DFT results

r²SCAN predicts that F interstitial migration in TiSi2 [Cmcm, no. 63] (at the energy maximum along the (010) in-plane migration path, 2 Si and 1 Ti around F) has a lower F vibrational frequency ħω normal to the jump path in a rigid host lattice of 30 meV and an upper local-mode energy ħω_⊥ of fluorine transverse to the path (frozen host) of 74 meV. r²SCAN gives F interstitial migration in IrO2 [P42/mnm, no. 136] (F adjacent to 2 Ir and 4 O at the highest saddle of the three-dimensional diffusion path, with host O shifted out of lattice positions) a lower F vibrational frequency ħω normal to the jump path in a rigid host lattice of 48 meV and an upper local-mode energy ħω_⊥ of fluorine transverse to the path (frozen host) of 91 meV.